DFT results

crystal  symmetry  system  functional  nearest-neighbor distance of He in the bulk [Å]  q_Löwdin(He), bulk [e]
tantalum  Im-3m  He occupying an interstitial site at a ⟨100⟩ dislocation of edge character, ⟨100⟩(011) slip system, dislocation line along ⟨011⟩, one defect every 9.3 Å along the dislocation  PBEsol  1.99  0.26